- wurtzite AlN in P63mc, Mg on Al's site next to Mg on Al's site, charge 0, spin 1, about Cs symmetry, nucleus: N with 3 Al at 1.91 Å and 1 Mg at 2.29 Å, 3.2 Å from the atom with the most spin: PBEsol on HSE06 geometries ¹⁴N isotropic hyperfine coupling constant 4.35 MHz, ¹⁴N anisotropic hyperfine constant b (A∥ = a + 2b) 8.95 MHz, e²Qq/h (¹⁴N) 2.77 MHz, net spin within the atom's Voronoi cell 0.413 electrons